MgPb3S3Se [R3m, No. 160] was studied in HSE12, where its computed band-gap energy equals 0.87 eV.